GGA-PBEsol gives Ge3Si5 (No. 25) (under +1.5% of biaxial strain in the (001) plane) a theoretical maximum gap around the Fermi energy of 0.225 eV and a theoretical occupied-unoccupied gap of 0.225 eV.
HSE06@PBE gives neutral antisite Mg on the Zn sublattice in MgZnCl4 (No. 10) (24-atom cell) a theoretical maximum gap around the Fermi energy of 6.000 eV and a theoretical occupied-unoccupied gap of 6.000 eV.
PBE+D3(BJ) gives neutral antisite Mo on the W sublattice (site 1 of 2) in W2MoS4Se2 (No. 156) (36-atom cell) a theoretical maximum gap around the Fermi energy of 0.676 eV and a theoretical occupied-unoccupied gap of 0.676 eV.
HSE06@PBE predicts that InGa3Al2N6 (No. 156) has a theoretical maximum gap around the Fermi energy of 1.985 eV and a theoretical occupied-unoccupied gap of 1.985 eV.
HSE gives a K substitutional on Ba in BaTe2O6 (No. 11) (1 in 4) a theoretical maximum gap around the Fermi energy of 1.716 eV, a theoretical occupied-unoccupied gap of 1.287 eV, a cell spin magnetic moment of 1 μB and a maximum site-projected spin moment of 0.153 μB.
PW91 predicts that Sn4GeSeTe4 (No. 8) has a theoretical maximum gap around the Fermi energy of 0.200 eV and a theoretical occupied-unoccupied gap of 0.200 eV.
HSE predicts that a neutral O interstitial in MgO (No. 166) (under -2.4% of biaxial strain in the (111) plane, 32-atom cell) has a theoretical maximum gap around the Fermi energy of 6.668 eV and a theoretical occupied-unoccupied gap of 6.668 eV. As measured, undoped MgO (magnesia, Fm-3m) has a band gap of 7.8 eV.
HSE gives Pb2ZrTiO6 (No. 99) a theoretical maximum gap around the Fermi energy of 3.560 eV and a theoretical occupied-unoccupied gap of 3.560 eV.